First-principles data

Task: estimate the RPBE on r2SCAN geometries result for one impact of a neutral 25 eV Ar atom on Ge(100)-2×1 fully covered by Cl-Ge-Ge-Cl dimers (normal-incidence trajectory, lateral offset 0.90 Å from Cl (2.0 Å above top) and 0.65 Å from Ge (at top), T = 0 K) (remark: not checked against measurements; one trajectory, not a mean).
Answer: residual energy change ΔE (relaxed slab and departed species at rest minus unperturbed slab and free projectile) 1.92 eV